{"compound": "amorphous Si₀.₆₅Ba₀.₃B₀.₀₅O₀.₄₈₆N₀.₇₉₃", "method": "DFT-r2SCAN", "remark": "a learned potential made the glass", "total dielectric constant (electronic + ionic)": 10.5}
{"compound": "amorphous 46PbO–40WO₃–14TeO₂ (mol%)", "method": "DFT-r2SCAN", "remark": "a learned potential made the glass", "total dielectric constant (electronic + ionic)": 20.4}
{"compound": "amorphous 45.5HfO₂–40.9ZrO₂–13.6Y₂O₃ (mol%)", "method": "r2SCAN+rVV10", "remark": "a learned potential made the glass", "volumetric mass density [g/cm3]": 7.046, "Young's modulus E [GPa]": 141, "mean number of nearest neighbours around a cation": 6.52, "average bond distance [Å]": 2.170, "ΔE_f [eV atom⁻¹]": -3.76}
{"compound": "amorphous 83.7SiO₂–16.3Al₂O₃ (mol%)", "method": "DFT-HSE06", "remark": "a learned potential made the glass", "computed band gap (tail states included) [eV]": 6.02}
{"compound": "amorphous 76.7ZnO–7.2In₂O₃–12.2SnO₂–3.9Ga₂O₃ (mol%)", "method": "r2SCAN+rVV10", "remark": "a learned potential made the glass", "volumetric mass density [g/cm3]": 6.028, "Young's modulus E [GPa]": 110, "mean number of nearest neighbours around a cation": 4.67, "average bond distance [Å]": 2.028, "ΔE_f [eV atom⁻¹]": -1.65}
{"compound": "amorphous Ge₂₄Si₁₂Se₆₄", "method": "DFT-HSE06", "remark": "a learned potential made the glass", "computed gap without tail states [eV]": 2.34}
{"compound": "amorphous Ni₆₄Al₂₀P₁₆", "method": "DFT-r2SCAN", "remark": "a learned potential made the glass", "volumetric mass density [g/cm3]": 6.929, "CN_avg": 11.7, "average bond distance [Å]": 2.506, "ΔE_f [eV atom⁻¹]": -0.437}
{"compound": "amorphous Si15Se85", "method": "r2SCAN+D3", "remark": "a learned potential made the glass", "formation energy E_f [eV atom⁻¹]": -0.129}
{"compound": "amorphous Ta42Ge28Ti19Zr11 oxide", "method": "DFT-r2SCAN", "remark": "a learned potential made the glass", "total dielectric constant (electronic + ionic)": 14.7}
{"compound": "amorphous 64.6HfO₂–24.2Al₂O₃–11.2ZrO₂ (mol%)", "method": "r2SCAN+rVV10", "remark": "a learned potential made the glass", "volumetric mass density [g/cm3]": 7.185, "Young's modulus E [GPa]": 157, "mean number of nearest neighbours around a cation": 5.79, "average bond distance [Å]": 2.019, "ΔE_f [eV atom⁻¹]": -3.55}
{"compound": "amorphous 60La₂O₃–40Nb₂O₅ (mol%)", "method": "r2SCAN with HSE06's shift", "remark": "a learned potential made the glass", "computed optical band gap E_g from the Tauc plot [eV]": 4.71, "n (λ = 633 nm)": 2.078}
{"compound": "amorphous 57.5La₂O₃–26.8BaO–15.7HfO₂ (mol%)", "method": "DFT-r2SCAN", "remark": "a learned potential made the glass", "total dielectric constant (electronic + ionic)": 24.1}
{"compound": "amorphous Al26Hf25Zr25Ti24 oxide", "method": "r2SCAN with HSE06's shift", "remark": "a learned potential made the glass", "computed optical band gap E_g from the Tauc plot [eV]": 4.40, "n (λ = 633 nm)": 2.115}
{"compound": "amorphous Zr53Al47 oxide", "method": "r2SCAN with HSE06's shift", "remark": "a learned potential made the glass", "computed optical band gap E_g from the Tauc plot [eV]": 5.28, "n (λ = 633 nm)": 1.994}
{"compound": "amorphous 41.8Ta₂O₅–58.2TiO₂ (mol%)", "method": "DFT-r2SCAN", "remark": "a learned potential made the glass", "total dielectric constant (electronic + ionic)": 23.7}
{"compound": "amorphous N42Si31H27 at 2.203 g/cm³", "method": "r2SCAN+rVV10", "remark": "a learned potential made the glass", "Young's modulus E [GPa]": 105, "average bond distance [Å]": 1.751, "ΔE_f [eV atom⁻¹]": -0.775, "pressure (−Tr(σ)/3) [GPa]": -1.3}
{"compound": "amorphous Si₀.₈₉Al₀.₁₁O₀.₅₁₄N₀.₉₅₄", "method": "r2SCAN+rVV10", "remark": "a learned potential made the glass", "volumetric mass density [g/cm3]": 2.934, "Young's modulus E [GPa]": 201, "mean number of nearest neighbours around a cation": 4.02, "average bond distance [Å]": 1.726, "ΔE_f [eV atom⁻¹]": -1.68}
{"compound": "amorphous 66.7SiO₂–19.3Na₂O–14B₂O₃ (mol%)", "method": "r2SCAN+rVV10", "remark": "a learned potential made the glass", "average bond distance [Å]": 1.857, "ΔE_f [eV atom⁻¹]": -2.72}
{"compound": "amorphous 30.7La₂O₃–41.8SiO₂–27.5HfO₂ (mol%)", "method": "r2SCAN with HSE06's shift", "remark": "a learned potential made the glass", "computed optical band gap E_g from the Tauc plot [eV]": 5.91, "n (λ = 633 nm)": 1.895}
{"compound": "amorphous 42.1HfO₂–40.9ZrO₂–17Al₂O₃ (mol%)", "method": "r2SCAN+rVV10", "remark": "a learned potential made the glass", "volumetric mass density [g/cm3]": 6.438, "Young's modulus E [GPa]": 141, "mean number of nearest neighbours around a cation": 5.87, "average bond distance [Å]": 2.045, "ΔE_f [eV atom⁻¹]": -3.56}
{"compound": "amorphous La50Si27Te23 oxide", "method": "DFT-r2SCAN", "remark": "a learned potential made the glass", "total dielectric constant (electronic + ionic)": 16.9}
{"compound": "amorphous 54.7ZnO-16.3In₂O₃-29.1SnO₂ (mol%)", "method": "DFT-r2SCAN", "remark": "a learned potential made the glass", "total dielectric constant (electronic + ionic)": 14.0}
{"compound": "amorphous Si64N36 at 2.362 g/cm³", "method": "r2SCAN+rVV10", "remark": "a learned potential made the glass", "Young's modulus E [GPa]": 147, "CN_avg": 3.56, "average bond distance [Å]": 2.017, "ΔE_f [eV atom⁻¹]": -0.489, "pressure (−Tr(σ)/3) [GPa]": -5.9}
{"compound": "amorphous Ge₂₂Si₁₁Se₆₇", "method": "r2SCAN+D3", "remark": "a learned potential made the glass", "formation energy E_f [eV atom⁻¹]": -0.247}
{"compound": "amorphous La54Zr39Si7 oxynitride with 45% N", "method": "r2SCAN with HSE06's shift", "remark": "a learned potential made the glass", "computed optical band gap E_g from the Tauc plot [eV]": 3.11, "n (λ = 633 nm)": 2.383}
{"compound": "amorphous Sn55Ga32In13 oxide", "method": "r2SCAN+rVV10", "remark": "a learned potential made the glass", "volumetric mass density [g/cm3]": 6.212, "Young's modulus E [GPa]": 124, "mean number of nearest neighbours around a cation": 5.50, "average bond distance [Å]": 2.037, "ΔE_f [eV atom⁻¹]": -1.82}
{"compound": "amorphous 33.3La₂O₃–52HfO₂–14.7ZrO₂ (mol%)", "method": "DFT-r2SCAN", "remark": "a learned potential made the glass", "total dielectric constant (electronic + ionic)": 25.0}
{"compound": "amorphous Ge₅₀Ga₁₅Te₂₇Se₈", "method": "r2SCAN+rVV10", "remark": "a learned potential made the glass", "volumetric mass density [g/cm3]": 5.338, "Young's modulus E [GPa]": 49.7, "CN_avg": 3.44, "average bond distance [Å]": 2.571, "ΔE_f [eV atom⁻¹]": -0.0267}
{"compound": "amorphous 48.1In₂O₃-29.6ZnO-22.2SnO₂ (mol%)", "method": "r2SCAN+rVV10", "remark": "a learned potential made the glass", "volumetric mass density [g/cm3]": 6.599, "Young's modulus E [GPa]": 108, "mean number of nearest neighbours around a cation": 5.36, "average bond distance [Å]": 2.114, "ΔE_f [eV atom⁻¹]": -1.74}
{"compound": "amorphous 26.6In₂O₃–31.6ZnO–25.3SnO₂–16.5ZrO₂ (mol%)", "method": "r2SCAN+rVV10", "remark": "a learned potential made the glass", "volumetric mass density [g/cm3]": 6.309, "Young's modulus E [GPa]": 112, "mean number of nearest neighbours around a cation": 5.48, "average bond distance [Å]": 2.102, "ΔE_f [eV atom⁻¹]": -2.01}
{"compound": "amorphous Ge₃₀Sb₂₀Te₅₀", "method": "r2SCAN with HSE06's shift", "remark": "a learned potential made the glass", "n (λ = 1550 nm)": 5.083}
{"compound": "amorphous 74.3HfO₂–9.3Nb₂O₅–16.4SiO₂ (mol%)", "method": "DFT-r2SCAN", "remark": "a learned potential made the glass", "total dielectric constant (electronic + ionic)": 15.7}